compound; symmetry; case; method; remark; result
CaAgBi; P6_3mc; (10-10) surface plane, film 12.5 angstroms in thickness; GGA-PBEsol; -; ionization potential 4.11 eV
LaNiGeN; P4/nmm; (100) surface plane, film 3.8 angstroms in thickness; GGA-PBEsol; -; work function 3.05 eV
AgIn2SbTe2; Cmc2_1; -; DFT-LDA; doubtful: it includes the strain energy of another functional's geometry; formation energy -0.08 eV/atom
Zn3Al2Se6; R3; Bi on the Se site (site 1 of 4), 1/24 substitution; PBEsol+U; -; "calculated widest gap near the Fermi level 1.220 eV; calculated gap between filled and empty levels 0.000 eV"
SiGe; Cm; (010) surface, 7.9 Å film, hydrogen-capped; r2SCAN meta-GGA; -; "distance between the film's outermost nuclei other than H 5.880 Å; shortest distance between two atoms other than H 2.340 Å"
CaNi4Si2; I4/mcm; (101) surface, 12.7 Å film; GGA-PBEsol; -; calculated band gap 0.00 eV
CoPt3Ni2; C2/m; -; EAM (force field); without LO-TO splitting; highest zone-center phonon 243 cm-1
LaPS; Pnma; Si substituting for P, 12.5% Si; mBEEF; doubtful: the moment doesn't fit the electron count, so bands are partly filled on this k-mesh; "net spin moment of the cell 0.877 μB; largest spin moment on one atom 0.124 μB"
Ru2B3; P6_3/mmc; Y on the Ru site, 25% Y doping; r2SCAN meta-GGA; -; "lattice constant a 2.970 Å; lattice constant c 13.74 Å; mean distance from the doped site to its 7 nearest neighbours 2.625 Å; change in volume per atom 12.04 %"
Mo5Cr3N8; P3m1; -; HSE06 hybrid DFT; -; density of states within about 0.4 eV of the Fermi level 0.332 states/eV per atom
Sr8AuAs5; I-4; neutral C interstitial defect, 28-atom supercell, referenced to the pure elements; DFT-LDA; doubtful: it includes the strain energy of another functional's geometry; formation energy 3.06 eV
InGa3As2Sb2; P-4m2; -; PBEsol+D3(BJ); -; calculated band gap 0.00 eV